DFT results

formula, case, method, Δz of N from the topmost clean-surface atoms (positive outward) [Å], N–Al NN distance [Å], shortest distance from this nitrogen atom to another nitrogen atom of the layer [Å], Bader charge on N [e]
transition state for diffusion of N into the Al-terminated θ-CuAl2(001) surface, "the most weakly bound atom of an adsorbed layer of 5.5 N atoms/nm² (4 per cell), with the others left on the surface, between its most stable site up to 2.15 Å deep and that 2.15 to 4.3 Å deep", rev-vdW-DF2, -1.71, 1.84, 3.00, -2.41